AlRuMnW [F-43m] by r²SCAN → mean Bader charge on tungsten atoms 0.40 e, mean Bader charge on manganese atoms -0.39 e, mean Bader charge on ruthenium atoms -1.95 e, mean Bader charge on aluminum atoms 1.94 e